{"formula": "PdSi64", "sg": "No. 215", "xc": "DFT-r2SCAN", "ratio of bulk modulus to shear modulus": 1.53, "longitudinal wave speed c_L [km s⁻¹]": 8.64, "shear wave velocity [km s⁻¹]": 5.11, "average elastic wave velocity v_m [km s⁻¹]": 5.66, "characteristic Debye temperature Θ [K]": 621, "minimum lattice thermal conductivity κ_min [W/mK]": 1.4}
{"formula": "Zr3CoNi2Al3", "sg": "P-62m", "xc": "DFT-r2SCAN", "remark": "metallic, and in good metals electrons carry most of the heat", "ratio of bulk modulus to shear modulus": 2.43, "longitudinal wave speed c_L [km s⁻¹]": 6.10, "shear wave velocity [km s⁻¹]": 3.14, "average elastic wave velocity v_m [km s⁻¹]": 3.52, "characteristic Debye temperature Θ [K]": 418, "minimum lattice thermal conductivity κ_min [W/mK]": 1.1}
{"formula": "YCu4Zn8", "sg": "I4/mmm", "xc": "DFT-r2SCAN", "remark": "metallic, and in good metals electrons carry most of the heat", "ratio of bulk modulus to shear modulus": 2.72, "longitudinal wave speed c_L [km s⁻¹]": 4.60, "shear wave velocity [km s⁻¹]": 2.29, "average elastic wave velocity v_m [km s⁻¹]": 2.57, "characteristic Debye temperature Θ [K]": 316, "minimum lattice thermal conductivity κ_min [W/mK]": 0.87}
{"formula": "Sc4NiCu2Zn", "sg": "No. 166", "xc": "DFT-r2SCAN", "remark": "metallic, and in good metals electrons carry most of the heat", "ratio of bulk modulus to shear modulus": 2.07, "longitudinal wave speed c_L [km s⁻¹]": 5.48, "shear wave velocity [km s⁻¹]": 2.97, "average elastic wave velocity v_m [km s⁻¹]": 3.31, "characteristic Debye temperature Θ [K]": 384, "minimum lattice thermal conductivity κ_min [W/mK]": 0.96}
{"formula": "La4Y5", "sg": "No. 139", "xc": "DFT-r2SCAN", "remark": "metallic, and in good metals electrons carry most of the heat", "ratio of bulk modulus to shear modulus": 1.42, "longitudinal wave speed c_L [km s⁻¹]": 3.39, "shear wave velocity [km s⁻¹]": 2.04, "average elastic wave velocity v_m [km s⁻¹]": 2.26, "characteristic Debye temperature Θ [K]": 204, "minimum lattice thermal conductivity κ_min [W/mK]": 0.38}
{"formula": "PtCu2AuZn4", "sg": "No. 25", "xc": "DFT-r2SCAN", "remark": "metallic, and in good metals electrons carry most of the heat", "ratio of bulk modulus to shear modulus": 3.88, "longitudinal wave speed c_L [km s⁻¹]": 4.08, "shear wave velocity [km s⁻¹]": 1.79, "average elastic wave velocity v_m [km s⁻¹]": 2.02, "characteristic Debye temperature Θ [K]": 251, "minimum lattice thermal conductivity κ_min [W/mK]": 0.74}
{"formula": "Sr3Pd2O6", "sg": "No. 15", "xc": "DFT-r2SCAN", "ratio of bulk modulus to shear modulus": 2.02, "longitudinal wave speed c_L [km s⁻¹]": 5.40, "shear wave velocity [km s⁻¹]": 2.95, "average elastic wave velocity v_m [km s⁻¹]": 3.29, "characteristic Debye temperature Θ [K]": 405, "minimum lattice thermal conductivity κ_min [W/mK]": 1.1}
{"formula": "Li2PbMg3O6", "sg": "C2/m", "xc": "DFT-r2SCAN", "ratio of bulk modulus to shear modulus": 1.40, "longitudinal wave speed c_L [km s⁻¹]": 6.81, "shear wave velocity [km s⁻¹]": 4.12, "average elastic wave velocity v_m [km s⁻¹]": 4.55, "characteristic Debye temperature Θ [K]": 630, "minimum lattice thermal conductivity κ_min [W/mK]": 1.8}